r²SCAN+rVV10 run on potassium cyanamide in C2/m finished: splitting between the top two valence bands at the VBM = 0.15 eV, smallest splitting between the lowest and next conduction bands near the conduction band minimum = 1.18 eV, minimum same-k energy spacing between the topmost valence band and the next near the valence band maximum = 0.07 eV
DFT-r2SCAN run on CsGeAs3O6 in R3m finished: splitting between the top two valence bands at the VBM = 0.39 eV, smallest splitting between the lowest and next conduction bands near the conduction band minimum = 0.77 eV, minimum VB1–VB2 splitting over states near the VBM = 0.39 eV, splitting between the spin-up and spin-down conduction band minima = 0.00 eV, splitting between the spin-up and spin-down valence band maxima = 0.00 eV, average effective mass of the heavier carrier = 10.71 mₑ
r²SCAN+rVV10 run on K3AuSn4 in Pmmn finished: splitting between the top two valence bands at the VBM = 0.00 eV, smallest splitting between the lowest and next conduction bands near the conduction band minimum = 0.00 eV, minimum VB1–VB2 splitting over states near the VBM = 0.00 eV, average effective mass of the heavier carrier = 0.48 mₑ, contrast in directionality between electrons and holes = 2.6
r²SCAN+rVV10 run on ThSe2Cl2 in C2/m finished: splitting between the top two valence bands at the VBM = 0.73 eV, smallest splitting between the lowest and next conduction bands near the conduction band minimum = 0.77 eV, minimum VB1–VB2 splitting over states near the VBM = 0.58 eV, lightest in-plane electron effective mass = 0.24 mₑ, in-plane electron mass anisotropy m*_max/m*_min = 105.7
DFT-r2SCAN run on Ca2MnZnSb2F2 in P-4m2 finished: splitting between the top two valence bands at the VBM = 0.33 eV, smallest splitting between the lowest and next conduction bands near the conduction band minimum = 0.00 eV, minimum VB1–VB2 splitting over states near the VBM = 0.23 eV
r²SCAN+D3 run on Ar3Hg in P63/mmc finished: splitting between the top two valence bands at the VBM = 0.00 eV, minimum VB1–VB2 splitting over states near the VBM = 0.00 eV, limited conduction-band density-of-states mass = 1.93 mₑ
r²SCAN+rVV10 run on RbAuI3 in C2/m finished: splitting between the top two valence bands at the VBM = 0.44 eV, smallest splitting between the lowest and next conduction bands near the conduction band minimum = 2.41 eV, minimum VB1–VB2 splitting over states near the VBM = 0.26 eV, larger of the electron and hole density-of-states effective masses = 1.10 mₑ
r²SCAN+rVV10 run on thorium nitride chloride in P4/nmm finished: splitting between the top two valence bands at the VBM = 0.88 eV, smallest splitting between the lowest and next conduction bands near the conduction band minimum = 1.08 eV, minimum VB1–VB2 splitting over states near the VBM = 0.51 eV, splitting between the spin-up and spin-down conduction band minima = 0.00 eV, splitting between the spin-up and spin-down valence band maxima = 0.00 eV
r²SCAN+rVV10 run on NaSnI3 in Imm2 finished: splitting between the top two valence bands at the VBM = 1.17 eV, smallest splitting between the lowest and next conduction bands near the conduction band minimum = 1.41 eV, minimum VB1–VB2 splitting over states near the VBM = 1.03 eV
r²SCAN+rVV10 run on VSbO5 in P21/m finished: splitting between the top two valence bands at the VBM = 0.00 eV, smallest splitting between the lowest and next conduction bands near the conduction band minimum = 0.01 eV, minimum VB1–VB2 splitting over states near the VBM = 0.00 eV, average in-plane electron effective mass = 3.63 mₑ
DFT-r2SCAN run on Li4CaN2 in I41/amd finished: splitting between the top two valence bands at the VBM = 0.21 eV, smallest splitting between the lowest and next conduction bands near the conduction band minimum = 1.23 eV, minimum VB1–VB2 splitting over states near the VBM = 0.09 eV, splitting between the spin-up and spin-down conduction band minima = 0.00 eV, splitting between the spin-up and spin-down valence band maxima = 0.00 eV, average effective mass of the heavier carrier = 3.37 mₑ
r²SCAN+rVV10 run on Sr2ZnO2Br2 in I4/mmm finished: splitting between the top two valence bands at the VBM = 1.53 eV, smallest splitting between the lowest and next conduction bands near the conduction band minimum = 1.09 eV, minimum VB1–VB2 splitting over states near the VBM = 1.47 eV, splitting between the spin-up and spin-down conduction band minima = 0.00 eV, splitting between the spin-up and spin-down valence band maxima = 0.00 eV, average effective mass of the heavier carrier = 0.74 mₑ
r²SCAN+rVV10 run on RbCrSnSe4 in Pm finished: splitting between the top two valence bands at the VBM = 0.06 eV, smallest splitting between the lowest and next conduction bands near the conduction band minimum = 1.09 eV, minimum VB1–VB2 splitting over states near the VBM = 0.00 eV
DFT-r2SCAN run on BeAlWN3 in P3m1 finished: splitting between the top two valence bands at the VBM = 2.03 eV, smallest splitting between the lowest and next conduction bands near the conduction band minimum = 2.62 eV, minimum VB1–VB2 splitting over states near the VBM = 1.93 eV